Calculated properties

When a (100)-oriented CaMn2O4 surface (Pbcm) (top layer Ca, then O and Mn2O3, from the bulk band edges) is calculated with r²SCAN+U, the E_vac − E_CBM is 1.17 eV.
We ran r²SCAN on a (0001)-oriented CaIr2P2 surface (P3221) (top layer half a plane of CaIr, then P, from the bulk band edges) and found that its E_vac − E_CBM is 4.01 eV.
When a (010)-oriented Zn2InTaN4 surface (Pmn21) (top layer Zn2N2, then InTaN, from the bulk band edges) is calculated with r²SCAN, the E_vac − E_CBM is 3.75 eV.
When the (31-1) surface of HgCdO2 (C2/m) (ending in O over HgCd, from the bulk band edges) is calculated with HSE06, the E_vac − E_CBM is 4.10 eV.
When a (101)-oriented Pd3PtS4 surface (P42/m) (top layer Pd, then 2 S, from the bulk band edges) is calculated with HSE06, the E_vac − E_CBM is 5.09 eV.
We ran r²SCAN on the (100) surface of Na3POS3 (sodium trithiophosphate) (Cmc21) (top layer Na, then S, from the bulk band edges) and found that its E_vac − E_CBM is 2.10 eV.
When a (10-11)-oriented BaCa2Se3 surface (P-3m1) (top layer half a plane of Ba, then Se, from the bulk band edges) is calculated with r²SCAN+rVV10, the E_vac − E_CBM is 2.04 eV.
We ran r²SCAN+rVV10 on a (100)-oriented Al2SeS2 surface (I41md) (top layer Al, then half a plane of S and Al2Se2S2, from the bulk band edges) and found that its E_vac − E_CBM is 2.94 eV.
We ran HSE06 on a (001)-oriented CaP4O11 surface (P21/c) (top layer half a plane of O, then half a plane of O and 2 O, from the bulk band edges) and found that its E_vac − E_CBM is 2.37 eV.
We ran HSE06 on a (01-12)-oriented Ba4Ir3TaO12 surface (R-3m) (top layer Ba, then O, from the bulk band edges) and found that its E_vac − E_CBM is 2.37 eV.
We ran r²SCAN+rVV10 on a (10-10)-oriented Na3Sr3GaP4 surface (P63mc) (top layer Sr, then 2 Na, from the bulk band edges) and found that its E_vac − E_CBM is 1.40 eV.
When the (100) surface of sulvanite Cu3NbSe4 (P-43m) (ending in half a plane of Cu over 2 Se, from the bulk band edges) is calculated with HSE06, the E_vac − E_CBM is 2.92 eV.
We ran HSE06 on a (101)-oriented Al2SeO6 surface (Pnnm) (top layer O, then AlO, from the bulk band edges) and found that its E_vac − E_CBM is 4.03 eV.
We ran r²SCAN+rVV10 on a (110)-oriented AgCuIn2Se4 surface (I-4) (top layer Se, then AgIn, from the bulk band edges) and found that its E_vac − E_CBM is 5.17 eV.
When a (100)-oriented Zn4BeS5 surface (I-4m2) (top layer Zn4BeS5, then Zn4BeS5, from the bulk band edges) is calculated with HSE06, the E_vac − E_CBM is 3.00 eV.
When a (110)-oriented HfSnO4 surface (Cmmm) (top layer O, then Hf, from the bulk band edges) is calculated with r²SCAN, the E_vac − E_CBM is 5.09 eV.
We ran HSE06 on the (10-10) surface of Sr5(PO4)3Cl (P63/m) (ending in half a plane of Sr over 2 O, from the bulk band edges) and found that its E_vac − E_CBM is -0.90 eV.
We ran HSE06 on a (01-1)-oriented C10H18Cu2N4O10 surface (P-1) (top layer H (out of H2O2), then O (out of NHO), H, half a plane of H, H, N, NH (out of NHO), Cu, HO2 (out of H2O2) and H, from the bulk band edges) and found that its E_vac − E_CBM is 2.33 eV.
When the (21-30) surface of Mg3MnH7 (P63/mmc) (ending in half a plane of H over 2 H (out of Mg2H3), Mg2H (out of Mg2H3), half a plane of H and Mg2Mn2, from the bulk band edges) is calculated with HSE06, the E_vac − E_CBM is 1.51 eV.
When a (001)-oriented Ag2MgSiSe3S surface (Cm) (top layer half a plane of Ag, then 2 Se, from the bulk band edges) is calculated with HSE06, the E_vac − E_CBM is 3.47 eV.
We ran r²SCAN on a (0001)-oriented dolomite-type SrSn(BO3)2 surface (top layer half a plane of Sr, then BO3, from the bulk band edges) and found that its E_vac − E_CBM is -0.21 eV.
We ran HSE06 on a (110)-oriented KMnHP3O10 surface (C2/c) (top layer half a plane of MnH, then K, from the bulk band edges) and found that its E_vac − E_CBM is 4.76 eV.
We ran HSE06 on a (11-1)-oriented CuAlSeS surface (Cc) (top layer S, then Al, from the bulk band edges) and found that its E_vac − E_CBM is 3.43 eV.
When the (011) surface of La2MoN4 (P21/c) (ending in N over N and LaN, from the bulk band edges) is calculated with r²SCAN, the E_vac − E_CBM is 1.86 eV.